cubic Br6K2U (Fm-3m) / r²SCAN (remark: doubtful) / near-Fermi-level density of states (DOS, window half-width ≈ 0.4 eV) 0.597 states/eV per atom / spin polarisation of the electronic states near the Fermi level 100 %
Cs5AgBr4 (I4/mmm), (110) surface, 10.8 Å film / HSE06 / computed bandgap 2.3 eV
tetragonal Bi2CuPd9 (P4/mmm), neutral bismuth vacancy, 24-atom cell, from the pure elements / r²SCAN+SOC (remark: doubtful: it includes the strain energy of another functional's geometry) / defect formation enthalpy ΔH_f 2.4 eV
orthorhombic ordered Mg0.5Cd0.5S0.75Se0.25 (Amm2) / rSCAN / heat of formation -1.2 eV/atom
L10 FeNi (P4/mmm), iron-site indium, 1 in 16 / PBEsol / substitution energy E_sub 0.6 eV
cubic LaPd7 (Fm-3m), neutral lanthanum vacancy, 32-atom cell, Pd-rich / optB88-vdW (remark: doubtful: it includes the strain energy of another functional's geometry) / defect formation enthalpy ΔH_f 0.7 eV
tetragonal Hf5InRu4 (P4/mmm), (110)-oriented surface, 9.0 Å film / r²SCAN / average distance from each atom to its closest neighbor 2.741 Å / z_max − z_min of the slab's atomic positions 7.051 Å / shortest interatomic contact 2.594 Å
rhombohedral InO2Sb (R-3m) / HSE06 / computed bandgap 0.0 eV
monoclinic Hf2Mo3Si4 (P21/c), (100)-oriented surface, 12.5 Å film / HISS / workfunction 4.6 eV
Se4Sn3, tin-site gallium (site 1 of 2) in a sheet, 1 in 12 / SCAN+rVV10 (remark: doubtful: the cells may differ in a second way, such as a distortion that only some of them made, so their differences needn't come from the stated change) / workfunction 5.5 eV
LiNi2Si, (110) film, about 10 Å thick, with Cd for the outermost Li / rMS-RPBEl / near-Fermi-level density of states (DOS, window half-width ≈ 0.2 eV) 0.575 states/eV per atom
monoclinic Al2Cl8Ti (C2/c) / PBEsol+DMFT / long-time d-shell moment in the paramagnet (maximum over sites) 1.951 μ_B / largest instantaneous d-shell magnetic moment 2.070 μ_B
cubic Co4PdZr (F-43m), cobalt-site nickel, 1 in 16 / HSE06 / near-Fermi-level density of states (DOS, window half-width ≈ 0.4 eV) 0.364 states/eV per atom / spin polarisation of the electronic states near the Fermi level 9.71 % / net μ_spin per cell 27.07 μ_B / maximum site-projected spin moment 2.166 μ_B
melilite-type Ba2FeGe2O7, neutral oxygen vacancy (next to 1 Ge), 48-atom cell / r²SCAN+rVV10 / net μ_spin per cell 16 μ_B / maximum site-projected spin moment 3.440 μ_B
orthorhombic HMnNiO3 (Cmc21) / DD-RSH-CAM / computed largest energy gap near the Fermi level 4.883 eV / computed HOMO-LUMO energy gap ΔE_HL 4.883 eV / maximum site-projected spin moment 3.586 μ_B
tetragonal PdRh2Ti3 (P4/mmm), (110)-oriented surface, 4.1 Å film / MACE-MPA-0 (machine-learned potential) / E_surf 1.8 J/m²